{"compound": "diamond cubic silicon", "system": "substitutional gold impurity paired with a substitutional gallium impurity (Au(Si)–Ga(Si)), most favourable atomic arrangement for each defect charge", "method": "r2SCAN", "P_min (q = +1, E_F at VBM), lowest principal value of the elastic dipole tensor P_ij (P > 0 for expansion) [eV]": -0.2, "intermediate principal value of the elastic dipole tensor (positive = expansive) for charge state +1, Fermi level at the VBM [eV]": 1.8, "maximum eigenvalue of the elastic dipole tensor P_ij for q = +1 and E_F = E_VBM (positive = expansive) [eV]": 9.6}
{"compound": "a-InGaZnO (In:Ga:Zn = 1:3:6)", "system": "Zn atom (bonded to 5 O; 2.66 Å from the defect) at an O vacancy holding one H (charge +1; as H on metal; the missing O was bonded to 1 Ga and 3 Zn; nearest metals Zn at 1.6 Å, Ga at 2.3 Å, Zn at 2.5 Å, Ga at 3.0 Å and Zn at 3.2 Å)", "method": "r2SCAN", "remark": "not checked against measurements; a learned potential made the glass; without the cell's charged background, about 0.2 eV higher per unit of positive charge; with the core hole its sign may differ", "Zn 1s binding energy shift without final-state effects, relative to the Zn average in the defect-free film [eV]": 0.22, "initial-state contribution to the Zn 1s binding energy shift, referenced to the same atom with no defect present [eV]": 0.05}